- CaCl6MgRb2 (space group #87), gap: HSE06, wavelength: 589, thickness: 500: an independent-particle absorption spectrum (r2SCAN, shifted to HSE06's gap) calculated blueshift of the optical absorption onset from the electronic band gap 0.29 eV, refractive index n (λ = 589 nm) 1.68, birefringence Δn at 589 nm 0.003
- BaY2Te4 (space group Pnma): r2SCAN+rVV10 magnetic moment per atom 0.00 μB/atom